According to r²SCAN, CeMn2Si2 (I4/mmm) has an energy released on N2 uptake of 4.07 eV per molecule and a first-step gravimetric N2 capacity of 9.5 %.
According to r²SCAN, CsCl-type DyMg has an energy released on N2 uptake of 7.75 eV per molecule and a first-step gravimetric N2 capacity of 5.0 %.